Calculated properties

the gas-phase reaction V(NiPr2)4 → V(NiPr2)3 + NiPr2 was studied in PBE0-D3(BJ) (remark: not checked against measurements), where its bond-breaking enthalpy at 298 K equals 189.8 kJ mol⁻¹ and its reaction entropy ΔSr (298 K, 1 bar) equals 249 J/(mol K).
Within RPBE//rev-vdW-DF2, N(CH3)2(ads) → CH3NCH2(ads) + H(ads) on NiAl(110) with mixed Al/Ni termination is found to have an activation energy from the adsorbed reactant of 0.99 eV.
Within r2SCAN, the Co-decorated (11-21)[1-100] symmetric tilt grain boundary in hcp Ru (substituting for Ru, 4.77 solute atoms per nm²) is found to have a shortest Co-Ru contact of 2.45 Å, a Bader charge qB of the Co impurity of 0.26 e and an expansion normal to the boundary relative to the clean boundary of -0.09 Å.
The reaction SiHCl3(g) → SiHCl2* + Cl* (dissociative adsorption; SiHCl2 goes to the C atom and Cl to the Si atom) at two bonded surface atoms (bare Si and bare C) on otherwise H-covered 4H-SiC(11-20) (1.07 nm² cell) was studied in r2SCAN+rVV10 (remark: this method missed its lab check on barriers), where its activation energy from the adsorbed state equals 0.09 eV, its ETS − E(separated reactants) equals -0.41 eV, its Ea,rev equals 1.99 eV and its max(Ej − Ei) over all states i and later states j of the reaction path equals 0.09 eV.
Within HSE06, wurtzite AlN with 4.17% of the anions replaced by P (stress-free, Al48P2N46 cell, single domain) (remark: the same calculation in r2SCAN+rVV10 missed its lab check) is found to have a piezoelectric coefficient d33 of 5.3 pm/V, a piezoelectric coefficient d31 of -2.1 pm/V, a piezoelectric coefficient d15 of -2.6 pm/V and an effective thin-film piezoelectric constant d33,f, clamped in plane, along c of 4.14 pm/V.
Within r2SCAN, (111) cleavage through a layer of interstitial N in silicon (Si) in Fd-3m, No. 227 (1.95 N per nm² or 1 per 4 primitive cells of the plane, neutral cell, cut between atomic planes 2.36 Å apart) is found to have a decohesion energy for complete rigid separation of 3.135 J m⁻².
Within LAK on r2SCAN geometries, In2O3 (Ia-3) with Ti on 6.25% of the In sites (1.9×10²¹ cm⁻³) (periodic array of neutral dopants, site beside 6 O, at the undoped r2SCAN lattice, site symmetry 2, no spin-orbit coupling) (remark: not checked against measurements; another form is close in energy, and other methods may prefer it; one dopant per cell can't show mixed charge states) is found to have a free-electron-to-donor ratio n/ND of 1.
an isolated pair of neutral S and Rb atoms (lowest electronic state found) was studied in scalar-relativistic r2SCAN, where its ε_HOMO(R = 1.8 Å) equals -3.20 eV, its ε_HOMO(R = 2 Å) equals -4.21 eV, its ε_HOMO(R = 2.2 Å) equals -4.61 eV and its ε_HOMO(R = 2.4 Å) equals -4.31 eV.
Within PBEsol, randomly distributed O interstitials in titanium disilicide (TiSi2) in Fddd, No. 70 (6.2 per 100 lattice sites) (remark: the interstitials may not be on their most stable site) is found to have a smallest nearest-neighbour separation between oxygen atoms of 2.53 Å, a shortest O–Ti distance of 1.96 Å, a shortest O–Si distance of 1.69 Å, a smallest nearest-neighbour separation between titanium atoms of 3.06 Å, a shortest Ti–Si distance of 2.42 Å and a smallest nearest-neighbour separation between silicon atoms of 2.30 Å.
Within LAK on r2SCAN geometries, a Ga atom (bonded to 4 O; 2.65 Å from the defect) at interstitial H (charge -1; as H on metal; nearest metals In at 1.7 Å, In at 2.0 Å, Ga at 2.6 Å, Ga at 2.7 Å and Ga at 3.5 Å) in amorphous mixed oxide of indium, gallium and zinc in the atomic proportions 3:2:1 (remark: such values missed their lab check; a learned potential made the glass; usually not the lowest form at this charge) is found to have a ⁷¹Ga quadrupole coupling constant (C_Q) of -16.7 MHz.
O-site vacancy in amorphous quaternary In–Ga–Zn–O, In:Ga:Zn = 4:2:3 (168-atom sample no. 5) was studied in HISS + transition-state theory with r2SCAN prefactors (remark: a learned potential made the glass; not checked against measurements), where its base-10 logarithm of the defect diffusivity in cm²/s at 100 °C in the +2 charge state equals -23.9, its base-10 logarithm of the defect diffusivity in cm²/s at 200 °C in the +2 charge state equals -19.0, its base-10 logarithm of the defect diffusivity in cm²/s at 300 °C in the +2 charge state equals -15.8 and its base-10 logarithm of the defect diffusivity in cm²/s at 400 °C in the +2 charge state equals -13.5.
Within HSE06, Mg on Zn's site in zinc-blende ZnSe in F-43m (neutral) is found to have a magnesium–selenium distance for the 4 closest selenium neighbors of 2.54 Å and a Mg–Se stretching force constant for the 4 nearest Se neighbors of 4.2 eV/Å².
An O atom (bonded to 2 In and 2 Ga at 1.89 to 2.47 Å) in amorphous mixed oxide of indium, gallium and zinc in the atomic proportions 3:1:1 (defect-free, quenched sample 4) was studied in HSE06 on r2SCAN geometries (remark: such values missed their lab check; a learned potential made the glass), where its ¹⁷O quadrupolar coupling constant C_Q equals 3.76 MHz.
Within r2SCAN+rVV10, Ir adatom on a free-standing 1H-MoS2 monolayer with a V_S2 column vacancy (top and bottom S of the same column missing) (where it lands) is found to have a QTAIM charge of Ir of -0.38 e, a Hirshfeld spin moment of Ir of 0.77 Bohr magnetons, a N↑ − N↓ of 1 Bohr magnetons and a closest Ir–Mo distance of 2.52 Å.
the gas-phase dissociation Zn(EtCp) → Zn + EtCp was studied in B2GP-PLYP-D3(BJ)//ωB97X-D3(BJ) (remark: not checked against measurements), where its bond cleavage energy at 0 K equals 0.65 eV.
Within r2SCAN, indium at the niobium position (In_Nb) in trigonal lithium niobate is found to have a minimum In–O interatomic distance in charge state -1 of 2.07 Å, an off-center displacement of In (charge state -1) of 0.11 Å, a minimum In–O interatomic distance in charge state -2 of 2.07 Å and an off-center displacement of In (charge state -2) of 0.05 Å.
La-substituted Al0.75Sc0.25N in the layered hexagonal phase, kept flat, with La at 8.33% cation-site occupancy (stress-free, one quasi-random Al32Sc12La4N48 cell) was studied in r2SCAN+rVV10 (remark: not checked against measurements), where its energy above the wurtzite phase equals 180.4 meV per formula unit.
Rhodium at the zirconium position (Rh_Zr) in m-zirconia (net spin 0 μB at charge -1 and 1 μB at charge -2) was studied in r2SCAN (remark: one charge is never the lowest (negative U); such values missed their lab check), where its Franck–Condon energy EFC in final charge state -1, from the ground-state geometry of initial charge state -2 equals 1.32 eV, its HR factor, q = -1, starting at the q = -2 geometry equals 32, its 1D effective phonon energy ħΩ, charge -1, -1/-2 CCD equals 36 meV, its Franck–Condon energy EFC in final charge state -2, from the ground-state geometry of initial charge state -1 equals 0.97 eV, its HR factor, q = -2, starting at the q = -1 geometry equals 28 and its 1D effective phonon energy ħΩ, charge -2, -1/-2 CCD equals 28 meV.
Within transition-state theory on optB88-vdW//r2SCAN+rVV10, tricarbonyl(trimethylenemethane)ruthenium adsorbed on a full inhibitor layer of CF3COOH (bound by CF3COOH + OH* → C2O2F3* + H2O; 3.4 per nm²), less one molecule per cell, on OH-terminated amorphous SiO2 (4.1 OH nm⁻²) (1.45 nm² cell, gas at 10 Pa) (remark: not checked against measurements; one patch of a glass that a learned potential made; the slab has a lower form; with estimated vibrations) is found to have a log10(θ) at adsorption-desorption equilibrium for the intact molecule, 250 °C, reactions ignored of -6.7.
Within r2SCAN on rescaled PBEsol geometries, a freestanding 2.94 nm (100) film of platinum (Pt) in Fm-3m, No. 225 (15 atomic layers, 300 K, current along [011]) (remark: not checked against measurements) is found to have a G_ball/W of 62.6 G₀/nm, an area-specific ballistic conductance G_bal/A of 1.64 ×10¹⁵ S/m², a (G_bal/A)/(G_bal/A)_bulk of 0.807 and a CRTA conductivity divided by the bulk value at identical τ of 0.626.
Within ωB97M-V//ωB97X-D3(BJ), formation of the Cl⁺ fragment ion from gaseous BCl(OH2)⁺ by neutral loss of B(OH2) (remark: not checked against measurements) is found to have an energy change on dissociation at 0 K of 10.81 eV.
Within RPBE//rev-vdW-DF2, Al(CH3CH(CH3)O)(C2H5)* on Al-terminated Al3Ti(110) (remark: the same calculation in rev-vdW-DF2 missed its lab check) is found to have a formation energy (reference phases: Al(s), CH4(g), H2O(g), H2(g)) of 2.66 eV.
Within r2SCAN + T-matrix and Boltzmann transport, Cu on Al's site in AlSb in F-43m (charge -2, no free-carrier scattering, 1e20 defects/cm³) (remark: this method missed its lab check on dopants that give free carriers; the defect's scattering is probably a little low) is found to have an average phonon-defect relaxation rate 1/τ at 0.5 THz, force-constant change only of 0.014 ns⁻¹, an average phonon-defect relaxation rate 1/τ at 1 THz, force-constant change only of 0.29 ns⁻¹, an average phonon-defect relaxation rate 1/τ at 1.5 THz, force-constant change only of 3.3 ns⁻¹, an average phonon-defect relaxation rate 1/τ at 2 THz, force-constant change only of 17 ns⁻¹ and an average phonon-defect relaxation rate 1/τ at 3 THz, force-constant change only of 27 ns⁻¹.
Within r2SCAN with a full core hole, an O atom (neighbours Zn at 1.97 Å (which has 3 O), In at 2.12 Å (5 O), In at 2.23 Å (5 O), In at 2.27 Å (6 O); 2.7 Å from the defect) at an O vacancy (charge +2; the missing O was bonded to 2 In and 2 Zn; nearest metals Zn at 2.3 Å, In at 2.5 Å, In at 2.7 Å, Zn at 3.1 Å and Zn at 3.2 Å) in In-Zn-O in the amorphous phase (In:Zn at. ratio 1:1) (1 eV broadening, energy scale calibrated to ZnO's measured peak) (remark: such values missed their lab check; a learned potential made the glass) is found to have an O K-edge absorption onset at a cross section of 0.25 Mb of 531.55 eV, an O K-edge absorption centroid position in the 528–548 eV window of 538.24 eV, an O K-edge XAS peak position (1st of 2 peaks) of 533.3 eV and an absorption peak position E_peak at the O K edge (peak 2 of 2) of 538.4 eV.